subsurface O_i below TiN(100) (7 O adatoms per cell (9.8 nm⁻²), the most weakly bound one moved to its preferred site between 2.15 and 4.3 Å deep while the rest remain adsorbed) was studied in r²SCAN+rVV10 on rescaled rev-vdW-DF2 geometries (remark: the same calculation in rev-vdW-DF2 missed its lab check on pure metals; metastable, as a structure with a displaced host atom lies over 1 eV lower; reference state: metastable, as a structure with a displaced host atom lies over 1 eV lower), where its energy with respect to surface-adsorbed O equals 3.29 eV.
Within r²SCAN+rVV10 on rescaled rev-vdW-DF2 geometries, interstitially dissolved oxygen just under the stepped (211) face of rhodium (weakest-bound O at 9.9 atoms/nm² (7/cell), most stable subsurface site at depth ≤ 2.15 Å, others still adsorbed) (remark: the same calculation in rev-vdW-DF2 missed its lab check on pure metals; the slab may have a lower magnetic state; metastable, as a structure with another adatom moved lies lower) is found to have an energy with respect to surface-adsorbed O of 1.18 eV.
Within r²SCAN+rVV10 on rescaled rev-vdW-DF2 geometries, interstitial O in the Pt(111) subsurface (7 O adatoms per cell (14.8 nm⁻²), the most weakly bound one moved to its preferred site between 2.15 and 4.3 Å deep while the rest remain adsorbed) (remark: the same calculation in rev-vdW-DF2 missed its lab check on pure metals; metastable, as a structure with a displaced host atom lies lower; reference state: metastable, as a structure with a displaced host atom lies over 1 eV lower) is found to have an energy with respect to surface-adsorbed O of 0.03 eV.